DFT results

rhombohedral ZnSb2Te [R3m, No. 160]
functional: r2SCAN+rVV10
bulk modulus: 35 GPa